Simulation summary

| compound | space group | method | result | experiment |
|---|---|---|---|---|
| dilithium tetraborate | No. 110 | HSE | calculated lowest direct bandgap 7.83 eV | optical gap = 7.3 eV (absorption edge) |
| chalcopyrite zinc tin phosphide | No. 122 | HSE | calculated lowest direct bandgap 1.69 eV; calculated SOC-corrected band gap 1.66 eV; density 4.48 g cm⁻³; decomposition energy (negative if stable) -18 meV atom⁻¹ | band gap = 1.66 eV (chalcopyrite, at Γ), density = 4.52 g/cm³ (chalcopyrite, 298 K, X-ray) |